Simulation summary

When LaOsSiH<sub>2</sub> (P6<sub>3</sub>/mmc) is calculated with DFT-PBEsol, the formation energy from the elements is -0.60 eV atom⁻¹.
When Ti<sub>2</sub>GeSeS<sub>4</sub> (P2<sub>1</sub>/m) is calculated with DFT-r2SCAN, the formation energy from the elements is -1.18 eV atom⁻¹.
When Ba<sub>4</sub>Sc<sub>3</sub>TcO<sub>12</sub> (Im-3m) is calculated with DFT-r2SCAN, the magnetization M is 0.00 μB per atom.
We ran r²SCAN+rVV10 on the (010) Pb<sub>3</sub>Ti<sub>2</sub>SnO<sub>12</sub> surface (P-1) and found that its ionisation energy I at the semilocal level is 7.60 eV and its electron affinity (semilocal DFT) is 6.05 eV.